First-principles data

Task: estimate the harmonic transition-state theory on RPBE//rev-vdW-DF2 result for the conversion of adsorbed CH2C(O)CHC(CH)O and adsorbed oxygen into adsorbed CH2C(O)CHC(C)O and adsorbed OH on Rh(100).
Answer: log10 of the forward rate constant in s⁻¹ at 200 °C, per site at unit coverages 2.2, log10 of the forward rate constant in s⁻¹ at 300 °C, per site at unit coverages 4.1, log10 of the forward rate constant in s⁻¹ at 400 °C, per site at unit coverages 5.3 and base-10 logarithm of the per-site reverse rate constant in s⁻¹ at 300 °C and unit coverages 0.2